DFT results

## Ti/β-Si3N4(0001) (single adatom, clean surface), including any reaction with the surface
rev-vdW-DF2 results
remark: the same calculation in r2SCAN+rVV10 missed its lab check; it reacts with the surface, and a lower structure may well be missing; the surface is metastable, as it has a lower form
single-atom adsorption strength relative to the gas-phase atom (higher = more strongly bound): 7.78 eV

## a single Pd adatom on bare cubic TaN(100), distorted, unreacted with the surface
DFT-PBEsol results
remark: the same calculation in r2SCAN+rVV10 missed its lab check; a soft, vacancy-free slab, unlike the real crystal
single-atom adsorption strength relative to the gas-phase atom (higher = more strongly bound): 3.35 eV

## isolated Re adatom on O-covered W(110) (0.5 ML O in threefold hollows, 2×1 structure), including any reaction with the surface
DFT-PBEsol results
remark: the same calculation in r2SCAN+rVV10 missed its lab check; it reacts with the surface, and a lower structure may well be missing
single-atom adsorption strength relative to the gas-phase atom (higher = more strongly bound): 5.71 eV

## Bi monomer on monolayer MoTe2, unreacted with the surface
DFT-PBEsol results
remark: the same calculation in r2SCAN+rVV10 missed its lab check
single-atom adsorption strength relative to the gas-phase atom (higher = more strongly bound): 0.46 eV